1T-PtS₂, substitutional vanadium impurity at the platinum site, 11.1% V-doped | r2SCAN+D3(BJ)+SOC (remark: doubtful: the moment doesn't fit the electron count, so bands are partly filled on this k-mesh) | net spin magnetic moment per cell 1.486 Bohr magnetons | maximum site-projected spin moment 1.574 Bohr magnetons | max. abs. orbital moment on a single atom 0.064 Bohr magnetons
ordered In₀.₅Ga₀.₅N (Cc), In_Ga (q = 0) center (site 1 of 2), vs. pure elements, 32 atoms/cell | WC (remark: doubtful: it includes the strain energy of another functional's geometry) | formation energy E_f 1.3 eV
La₂Sc₂Ge₂N (I4/mmm), La_Sc (q = 0) center, vs. pure elements, 35 atoms/cell | HSE06 (remark: doubtful: it includes the strain energy of another functional's geometry) | formation energy E_f 1.8 eV
Sr₂SnO₄ (P4₂/ncm), Cr_Sn center, on 1 of 4 sublattice sites | PBEsol | energy of substitution -0.3 eV
GaF₃, (101̄0)-oriented slab, thickness ~7 Å, Br replacing the outermost F atoms | TPSS | E_vac − E_CBM 4.2 eV
SrPb₂F₆ (Immm) | LDA (remark: doubtful: it includes the strain energy of another functional's geometry) | ΔHf -3.1 eV atom⁻¹
ordered MgSe₀.₂₅Te₀.₇₅ (Amm2) | GLLB-SC | electron effective mass m* 0.26 m0
orthorhombic La₂CuO₄, Cl_O center (6-fold site), on 1 of 16 sublattice sites | MACE-MPA-0 (machine-learned potential) | energy of substitution 2.5 eV
MgPt₆Al (P4/mmm), Vac_Pt (q = 0) center (next to 4 Al and 8 Pt), vs. pure elements, 32 atoms/cell | rev-vdW-DF2 (remark: doubtful: it includes the strain energy of another functional's geometry) | formation energy E_f 1.4 eV
ThNI (P4/nmm) | r2SCAN+D3(BJ) | theoretical Eg^dir 3.075 eV
V₆Cr₅Al (Immm) | HSE06 | ΔHf 0.3 eV atom⁻¹
YMn₂Ga₂C (P4/mmm), Vac_Ga (q = 0) center, supercell size: 24 atoms | r2SCAN | average nearest-neighbor outward relaxation at the defect site -0.026 Å | largest host-atom relaxation distance 0.165 Å
rock-salt GaTe (Fm-3m), P substituting for Te, 1 in 16 | HSE06 | energy of substitution 0.7 eV
ZrReSe₄ (C2/m), two-dimensional (2D) nanosheet, 1 monolayer | rVV10 | electron work function 5.4 eV
Mg₃Se₂S (Pm) | PBEsol | ΔHf -1.3 eV atom⁻¹
CaY₆Se₈ (Fm3̄m), Bᵢ (q = 0) center, supercell size: 60 atoms | PBEsol (remark: doubtful) | density of states within about 0.4 eV of the Fermi energy 0.347 states/eV per atom
(112̄0)-oriented BaIr surface (P6₃/mmc), film thickness 10.9 Å | HSE12s | theoretical energy band gap 0.0 eV
NiZnGa (P4₂/mmc) | HSE06 | ΔHf -0.3 eV atom⁻¹
ZrCuGa (Imm2), Vac_Cu (q = 0) center, supercell size: 24 atoms | HSE06 | density of states within about 0.4 eV of the Fermi energy 0.507 states/eV per atom
NaBiHf₂O₆ (C2/m) | r2SCAN | lattice constant a 11.16 Å | lattice parameter b 5.711 Å | unit cell dimension c 5.609 Å
(101)-oriented NaAlPo₂ surface (I4/mcm), film thickness 5.3 Å | HSE06 | ionization potential (IP) 5.0 eV
MgMnIn₄S₈ (R3m), Hg_In center (4-fold site), on 1 of 8 sublattice sites | r2SCAN (remark: not the ground state) | density of states within about 0.4 eV of the Fermi energy 0.127 states/eV per atom | spin polarization ratio near the Fermi energy 99.90 % | net spin magnetic moment per cell 8.998 Bohr magnetons | maximum site-projected spin moment 4.289 Bohr magnetons
(010)-oriented W₂CoNi surface (C2/m), film thickness 6.9 Å | r2SCAN (remark: doubtful) | electron work function 4.1 eV
TaCo₄Ga₃ (I4/mmm) | HSE06 (remark: doubtful: it includes the strain energy of another functional's geometry) | ΔHf -0.3 eV atom⁻¹
Ca₄Ag₃Bi₈ (P4̄m2), Vac_Ca (q = 0) center (11-fold site), supercell size: 30 atoms | PBEsol | density of states within about 0.4 eV of the Fermi energy 0.514 states/eV per atom
(100)-oriented Cs₂SnCl₃Br surface (I4mm), film thickness 5.5 Å | HSE06 | theoretical energy band gap 3.7 eV
ordered Pt₂Ge₀.₅Si₀.₅ (P4/mmm) | HSE06 | density of states within about 0.4 eV of the Fermi energy 0.219 states/eV per atom
V5Ga3 (I-4m2) | PBEsol | lowest zone-center optical phonon frequency (negative if imaginary) 116.3 1/cm
Mg₃Sc₂Co₂ (P2/m) | r2SCAN | density of states within about 0.4 eV of the Fermi energy 0.693 states/eV per atom
Zr3GeO8 (I-42m), Re substituting for Zr (4-fold site), 1 in 12 | r2SCAN | energy of substitution 8.6 eV
Zr₅Ru₆Al (C2/m) | optB88-vdW | density of states within about 0.4 eV of the Fermi energy 0.307 states/eV per atom
Sc2CuGa2 (P4/mbm), (100) surface, 9.7 Å film | HSE12s | theoretical energy band gap 0.0 eV